1. MgAuZn2 (I-4m2): PBEsol bulk resistivity at room temperature 8 μΩ cm
2. Pt3Ni3Ge2Si (P-62m): PBEsol bulk resistivity at room temperature 24 μΩ cm
3. HfMgB4 (P6/mmm), 1 + 1 superlattice: PBEsol (remark: doubtful) bulk resistivity at room temperature 7 μΩ cm
4. CoZnSi (P21/m), on the lattice of CoAlSi: PBEsol bulk resistivity at room temperature 19 μΩ cm
5. L10 InMg: PBEsol bulk resistivity at room temperature 5 μΩ cm
6. Ca2AuZn3 (R-3m): PBEsol bulk resistivity at room temperature 14 μΩ cm
7. BaAgAl2 (R-3m): r2SCAN bulk resistivity at room temperature 35 μΩ cm
8. heazlewoodite-type trinickel diselenide: PBEsol bulk resistivity at room temperature 15 μΩ cm